Simulation summary

HSE06 run on Cl on Se's site in free-standing monolayer 2H-WSe2 finished: most stable charge state for EF at midgap = 1 e, maximum stable charge state = 1 e, most negative stable charge state = 0.00 e
BEEF-vdW on rev-vdW-DF2 geometries run on bare Mo(110), ordered monolayer of the alkyne C10H18 (R-C≡CH → RCC* + ½ H2, R = octyl), 3.58 molecules per nm², 1 per cell (remark: this kind of calculation missed its lab check; such changes were mostly too negative) finished: overlayer-induced change in work function ΔW = -0.74 eV
LAK on r2SCAN geometries run on low-density a-InGaZnO4 (ρ = 4.75 g/cm³), O atom (bonded to 1 In and 2 Ga; 3.08 Å from the defect) at an O vacancy (charge 0; the missing O was bonded to 1 In, 1 Ga and 1 Zn; nearest metals In at 1.7 Å, Ga at 1.7 Å, Zn at 2.4 Å, Ga at 3.0 Å and Zn at 3.7 Å) (remark: such values missed their lab check; a learned potential made the glass) finished: NQCC C_Q for ¹⁷O = 4.26 MHz
r2SCAN+rVV10//rev-vdW-DF2 run on NbAl3 (niobium trialuminide) (space group I4/mmm), (101) surface plane, outer planes as cut: Al/Al/Nb/Al at depths of 0.0/0.9/1.8/2.6 Å, axes: 3.8 × 3.8 × 8.6 Å (remark: not checked against measurements) finished: work function φ = 3.89 eV
RPBE run on AlHf (space group Cmcm), jump of one host Hf atom into a neighboring Hf vacancy, migration path of 3.28 Å, initial-to-final site vector (0.5, 0.17, 0.5) in crystal coordinates (remark: not checked against measurements) finished: forward hop barrier = 1.57 eV
PBEsol ΔSCF on HSE06 geometries run on Al0.25Ga0.75N(0001)–Al2O3 interface structure, Al atom (bonded to 4 O at 1.78 to 1.88 Å; 2.0 Å from the defect's centre; 4.9 Å into the amorphous Al2O3 from the interface at the Ga face (0001) of Al0.25Ga0.75N) at an O vacancy (charge 0; 3.9 Å into the amorphous Al2O3 from the interface at the N face (000-1) of Al0.25Ga0.75N) in a stack (remark: atoms' shifts narrowly missed their lab check; one small model of the interface; the glass has partly ordered; the frozen core made Al's shifts 12% off in test molecules) finished: Al 2p BE shift vs. the same atom without the defect = -0.18 eV, Al 2p initial-state shift referenced to the same atom without the defect = 0.14 eV, core-hole screening contribution to the Al 2p shift with respect to the same atom in the absence of the defect = -0.32 eV
r2SCAN + T-matrix and Boltzmann transport run on zincblende indium(III) arsenide (space group F-43m), point defect Ti_{In}, [defect] = 1×10²⁰ cm⁻³, q = +1, ignoring scattering from mobile carriers (remark: this method missed its lab check on dopants that give free carriers; the host's gap nearly or wholly closes in this functional) finished: lattice thermal conductivity κL at room temperature in the mass-only approximation for defect scattering = 20.5 W/m-K
r2SCAN run on O vacancy with added H near the interface of Al2O3 on GaN(0001), depth 0.8 Å in a-Al2O3 from interface 1 with the Ga face (0001) of GaN (remark: one site in one model; a lower structure may be missing; not checked against measurements) finished: energy released on binding a free H atom with the Fermi level in the middle of the GaN band gap = 3.19 eV
r2SCAN-D4//PBE0-D3(BJ) run on gas-phase reaction BeMe2 → BeMe + Me (remark: not checked against measurements) finished: bond dissociation enthalpy at 298 K = 362.1 kJ/mol
r2SCAN on r2SCAN+rVV10 geometries run on freestanding (101)-oriented tetragonal ZrO2 (P42/nmc) thin film with a thickness of 6 cation layers, La in the cation layer nearest the surface, 2 La-for-Zr substitution and 1 missing O per 45 Å² cell, nothing adsorbed, axes of the 3.6 × 3.6 × 5.2 Å cell (remark: the same calculation in r2SCAN+rVV10 missed its lab check; the doped film is only metastable with the dopants in the middle) finished: energy change on moving La from the middle of the film to the given site (negative if favorable) = -1.048 eV per La
ωB97M-V/SMD//B3LYP-D4 with no outer waters run on aqueous [La(HO2)3(H2O)3], roughly tricapped trigonal prismatic, singlet, ligand bound by 3 O and 3 OH, protonated at coordinated O ×3; ligand, in any protonation state: peroxide finished: La-O(ligand) bond order (Wiberg) = 0.41, Wiberg bond order from La to the ligand's OH = 0.20, smallest La–O(water) Wiberg bond index (WBI) = 0.21, max Wiberg BO for La–aqua bonds = 0.22
scalar-relativistic PBE0 run on isolated neutral Al–Sb atom pair, state: lowest found, energy reference: free atoms (remark: not checked against measurements) finished: energy relative to the separated atoms at R = 0.2 Å = 11630.8 eV, energy relative to the separated atoms at R = 0.25 Å = 7171.2 eV, energy relative to the separated atoms at R = 0.3 Å = 4774.0 eV, energy relative to the separated atoms at R = 0.35 Å = 3325.2 eV, energy relative to the separated atoms at R = 0.45 Å = 1695.0 eV, energy relative to the separated atoms at R = 0.5 Å = 1253.0 eV
r2SCAN+rVV10 run on La-substituted wurtzite Al0.75Sc0.25N (8.33% cation-site substitution), zero stress, single Al32Sc12La4N48 SQS, homogeneous polarization switching via the nonpolar h-BN-like phase finished: anion switching displacement relative to the cations (mean) = 1.109 angstrom, effective anion charge averaged over the switching path = -2.98 e
HSE06-D3(BJ)//r2SCAN+rVV10 run on GaF3(01-12) at its sixfold site, reaction Ga* + 3 F* + 3 SiCl4(g) → Ga vacancy + GaCl3(g) + 3 SiFCl3(g) at a top Ga atom (originally bonded to 6 F), 2.01 nm² cell (remark: r2SCAN+rVV10 missed its lab check on which materials etch) finished: energy of the overall reaction per atom removed = 1.46 eV
DD-r2SCAN run on diamond-cubic Ge (space group Fd-3m), C on Ge's site next to interstitial H, net spin 1 μB at charge 0 and 0 μB at charge -1, in a metastable form at charge 0 (remark: it has rearranged away from the named sites; from an extrapolated curve; such values missed their lab check) finished: ΔE_rel at q = 0, initial geometry q = -1 = 0.22 eV, mean number of phonons emitted (Huang–Rhys factor) on relaxing in charge state 0 from the charge -1 geometry = 18
r2SCAN on r2SCAN+rVV10 geometries run on fully H-covered Si(111) (one terminal H per top Si), surface Si atom (bonded to H and 2 Si, and to O of the adsorbate; 0.2 Å above the adsorbate-free surface's top heavy atom) beside reacted N2O (split into N2 (with no bond to the surface) and O (on Si)), 0.87 nm⁻² coverage (remark: other products may be lower) finished: atoms-in-molecules (AIM) charge on Si in the ground state = 1.60 e, q_Bader(Si) with the core hole (hole charge included) = 0.44 e
r2SCAN run on monoclinic hafnia (space group P2_1/c), point defect Ni_{i}, defect charge of +2 finished: O Bader charge (one atom, 3.4 Å from the defect center) = -1.36 e, avg. Bader charge (2 O sites, 4.1 Å from defect center) = -1.34 e
HSE06+rVV10 on r2SCAN+rVV10 geometries run on single Li atom on freestanding pristine monolayer GaS (remark: the same calculation in r2SCAN+rVV10 missed its lab check) finished: depth of the deepest binding site below the free-atom energy (positive if bound) = 1.18 eV, transition-state energy for penetration relative to the free atom = -0.03 eV
r2SCAN run on In2O3 in the amorphous phase, In atom (with a share of the trapped electrons; neighbours O at 2.10, 2.12, 2.18 and 2.30 Å; nearest metal In at 2.87 Å; 5.38 Å from the defect) at interstitial H (charge -1; as a hydroxyl; nearest metals In at 2.6 Å, In at 2.7 Å, In at 3.0 Å, In at 3.1 Å and In at 3.2 Å) (remark: such values missed their lab check, which had only other elements; a learned potential made the glass; it may ionize in a larger cell; metals trap two of the electrons, and in HSE06 such forms are almost never as stable as charge +1; includes a lasting rearrangement of the glass; the sign means little, as η is near 1) finished: C_Q (e²qQ/h) of ¹¹⁵In = -195 MHz, ηQ = 0.70
PBEsol run on TaSi2 (tantalum disilicide) (space group P6_222), off-center O on Si's site (remark: not checked against measurements) finished: E_f − E_f,min for O sites, Ta-rich limit bounded by zero native defect formation energy = 0.00 eV, E_f − E_f,min for O sites, Si-rich limit bounded by zero native defect formation energy = 3.14 eV, formation energy relative to the most stable O site, at the midpoint of the chemical potential range = 0.35 eV
r2SCAN+rVV10 run on a-SiO2 with a surface OH coverage of 4.1 per nm², reaction O-H* + HfCp2Me2 → O-Hf(C5H5)2Me* + CH4 (HfCp2Me2 = bis(cyclopentadienyl)dimethylhafnium) at a full inhibitor layer of (dimethylamino)trimethylsilane (bound by SiMe3(NMe2) + H* → SiC3H9* + C2H7N; 2.8 per nm²), less one molecule per cell,, surface cell area 1.45 nm² (remark: one patch of a glass that a learned potential made; the slab has a lower form) finished: atoms-in-molecules (AIM) charge of the reacting O atom at the transition state = -1.53 e, atoms-in-molecules (AIM) charge of the reacting H atom at the transition state = 0.50 e, atoms-in-molecules (AIM) charge of the reacting Hf atom at the transition state = 2.21 e, atoms-in-molecules (AIM) charge of the reacting C atom at the transition state = -0.52 e
PBEsol run on Mo3 cluster on Rh(111), putative global minimum, unreacted with the surface (remark: the same calculation in r2SCAN+rVV10 missed its lab check) finished: binding energy per atom relative to isolated adatoms (positive = bound) = 0.36 eV, detachment energy of one atom to an isolated adatom = 1.05 eV, ΔE per atom relative to bulk metal = 1.10 eV, per-atom atomisation energy of the adsorbed cluster into gas-phase atoms, leaving the clean slab = 6.02 eV
HSE06 run on tetragonal PTO (space group P4mm), point defect C_{i}, chemical potentials referenced to the elemental phases (remark: a lower state may be missing; not checked against measurements) finished: defect formation energy at mid-gap = 2.30 eV, stable charge state q at midgap EF = 4 e, formation energy in the +4 charge state with the Fermi level at the valence band maximum = -3.99 eV, formation energy in the 0 charge state with the Fermi level at the valence band maximum = 4.94 eV, formation energy in the -1 charge state with the Fermi level at the valence band maximum = 7.20 eV, formation energy in the -2 charge state with the Fermi level at the valence band maximum = 9.72 eV
PBE0-D3(BJ)//ωB97X-D3(BJ) run on gas-phase dissociative ionization e⁻ + SiHMe → SiMe + H⁺ + 2 e⁻ (remark: not checked against measurements) finished: thermodynamic threshold (T = 0 K) = 16.69 eV
B3LYP-D4/C-PCM with no outer waters run on aqueous-phase [Ru(C6H6O7)(H2O)4]+, octahedral, doublet, ligand bound by 1 alcohol O and 1 carboxyl O, protonated at carboxyl O ×2; ligand, in any protonation state: citrate finished: highest harmonic vibrational frequency = 3806 cm-1
ωB97M-V/SMD//B3LYP-D4 run on the aqueous cleavage of the Si-Br bond of Si(SiH3)3-Br (a cluster model of silicon after a halogen's etch) by NH3, 3 further explicit waters, etchant at 1 mol/L, associative path (remark: this method missed its lab check) finished: G_rel of the reactant complex (RC) at 25 °C, with the infinitely separated reactants set to zero = 24.3 kJ/mol, relative Gibbs energy of TS1 (Si-N formation, 25 °C, separated reactants taken as zero) = 40.5 kJ/mol, ΔG(INT) vs. separated reactants (adduct, 25 °C) = -7.6 kJ/mol, Gibbs free energy of the product complex relative to the separated reactants at 25 °C = 2.6 kJ/mol
LAK on r2SCAN geometries run on amorphous 4:1:1 indium-gallium-zinc oxide, Zn atom (neighbours O at 2.03, 2.06, 2.11 and 2.12 Å; H at 1.77 Å; nearest metal In at 2.99 Å; 1.77 Å from the defect) at interstitial H (charge -1; as H on metal; nearest metals Zn at 1.8 Å, In at 1.8 Å, In at 2.8 Å, Ga at 2.9 Å and In at 3.0 Å) (remark: such values missed their lab check; a learned potential made the glass; usually not the lowest form at this charge) finished: ⁶⁷Zn quadrupole coupling constant (C_Q) = 18.3 MHz, ηQ = 0.47
HSE06 run on ordered Hf0.5Zr0.5O2 (space group Pc), point defect N_{i}, polar orthorhombic phase, Hf and Zr in alternate (001) planes, charge -2, spin 1/2, about C1 symmetry, nucleus: N with 1 O at 2.05 Å, 2 Zr at 2.11 to 2.27 Å and 2 Hf at 2.11 to 2.46 Å, part of the defect and with the most spin (remark: this charge is never the stable one) finished: smallest-magnitude principal value of the ¹⁴N hyperfine tensor = -11.8 MHz, nitrogen-14 hyperfine interaction tensor eigenvalue with the middle absolute value = -12.2 MHz, A(¹⁴N) principal value (largest in magnitude) = 82.6 MHz, core-polarization contribution to the ¹⁴N isotropic hyperfine coupling constant = -32.6 MHz
RPBE run on Cu_Si substitution at the CSL Σ5 (310)[001] symmetric tilt boundary in CaF2-structured NiSi2, one solute per 0.92 nm² of boundary area (remark: not checked against measurements; the fracture surfaces are metastable; the cut leaves faces that lie above the crystal's plain ones) finished: free-surface minus interface segregation energy per solute atom (Rice-Wang, negative = embrittling), with the solute at its as-cleaved surface site = 0.87 eV
ωB97M-V without VV10//ωB97X-D3(BJ) run on gaseous Mg(OH)(OEt), name: ethoxo(hydroxo)magnesium finished: net dipole moment = 0.46 D
r2SCAN+rVV10 run on antipolar orthorhombic (Pbca) HfO2 with Gd on 6.25% of the cation sites, Ti on 3.12% of the cation sites and compensating vacancies on 1.56% of the O sites, stress-free, one quasi-random Hf29Gd2TiO63 cell finished: cell volume per cation = 33.24 Å^3
rev-vdW-DF2 run on the reaction CH3CO* → CH3C* + O* on Pt(111) finished: d(C–O) at the transition state for the bond being cleaved = 1.94 angstrom, modulus of the imaginary harmonic frequency of the transition structure on a rigid slab = 492 cm-1, net Bader charge on the adsorbate in the activated complex = -0.53 e, ZPE correction to Ea,fwd = -0.07 eV